r2SCAN meta-GGA predicts that WCo3 [Pmmn] has a magnetic moment per atom of 0.00 μB per atom.

r2SCAN meta-GGA gives cubic Ta₃Zn₂N [P4₁32] a DOS(EF) (with SOC) of 0.17 per eV per atom and a cohesive energy Ec including the spin-orbit interaction of 5.66 eV per atom.

r2SCAN meta-GGA predicts that rhombohedral ZnSn(SO₄)₂ [R-3] has a principal component of the electric field gradient at the sulfur site of -0.071 ×10²¹ V/m², a S-site field-gradient asymmetry parameter of 0.00, an absolute value of the nuclear quadrupole coupling constant of sulfur of 0.119 MHz and a highest nuclear quadrupole resonance frequency of sulfur of 0.060 MHz.

r²SCAN+U predicts that rhombohedral Na₂MnGeF₆ [R3] has a Mn magnetic moment of 4.26 μ_B.